Calculated properties

Q: What does DFT-LDA give for orthorhombic GeS in Pnma (+2% uniaxial strain along [001])?
A: The electron effective mass is 0.19 m₀.

Task: estimate the DFT (PBE) result for HfV3O8 in P-4m2.
Answer: magnetization M 0.2 μB per atom

Task: estimate the DFT (PBE) result for HfMoN2 in P-6m2 (-3% uniaxial strain along [1-100]).
Answer: N(E) within ~0.2 eV of EF 0.250 states/eV per atom, average Fermi velocity 2.930 10⁵ m/s, strain-induced change in total energy 13.99 meV/atom and uniaxial stress (tension positive) -13.62 GPa

Q: What does DFT (PBEsol) give for HfSi5C3Ge3 in Pm?
A: The ρ is 5.227 g/cm3, the ⟨dNN⟩ is 2.048 Å, the lattice parameter along the a axis is 7.428 Å, the b is 3.015 Å, the c is 8.414 Å and the cell angle beta (conventional cell) is 105.0 °.